Computed values

## NaNiGeO4 (space group P212121)
PBE+U results
unit-cell edge length a: 7.327 Å
cell length b: 7.448 Å
cell length c: 7.718 Å

## AuIn (space group P3m1)
GGA-PBEsol results
DOS near E_F (about ±0.2 eV): 0.377 states/eV per atom
average v_F: 8.985 10⁵ m/s

## rhombohedral KO3RbSn2 (space group No. 166), under biaxial strain of -1% in the (0001) plane
SevenNet-0+D3(BJ) (machine-learned potential) results
remark: without LO-TO splitting
maximum zone-center phonon frequency (no LO-TO splitting): 627 1/cm

## orthorhombic CdS2Zn (space group No. 46), under biaxial strain of -3% in the (100) plane
HSE06@PBE results
calculated smallest valence-to-conduction band gap at the same k-point: 2.416 eV

## orthorhombic BaIPPb (space group No. 25)
LDA results
remark: doubtful: it includes the strain energy of another functional's geometry
E_form: -0.64 eV/atom

## HfGeO4 (space group Cmmm)
GGA-PBEsol results
harmonic mean of the directional hole effective masses: 1.649 m_e
polycrystalline shear modulus in the Voigt-Reuss-Hill approximation: 115.8 GPa
E_VRH: 297.1 GPa
Voigt-Reuss-Hill Poisson ratio ν_VRH: 0.283
longitudinal wave velocity of the polycrystalline aggregate: 6.921 km/s

## orthorhombic AlAsBrCu (space group No. 24), +1.6% equibiaxial strain in (001), other strain components zero
MS2 results
calculated smallest valence-to-conduction band gap at the same k-point: 1.475 eV

## monoclinic Mo3N2W (space group No. 12)
r²SCAN results
mean atomic volume: 12.1 Å3/atom

## Co3Cu4Pt (space group P3m1)
MACE-MPA-0 (machine-learned potential) results
mean atomic volume: 12.3 Å3/atom

## buetschliite (C2CaK2O6), under biaxial strain of -1% in the (0001) plane
HSE06@PBE results
calculated smallest valence-to-conduction band gap at the same k-point: 6.159 eV

## WMoSe3Te (space group P3m1), -2.25% uniaxial strain along [11-20], other dimensions held
LDA results
remark: doubtful
effective mass of electrons: 0.49 m_e

## GaTe, two-dimensional (2D) nanosheet
GGA-PBEsol results
remark: doubtful
harmonic mean of the directional hole effective masses: 2.124 m_e